Calculated properties

We ran r2SCAN+rVV10 on K2Na2Sn2Sb2IBr (space group R3m) (temperature: 300) and found that its lattice thermal conductivity along c at 300 K by the Boltzmann equation in r2SCAN is 0.66 W/(m K).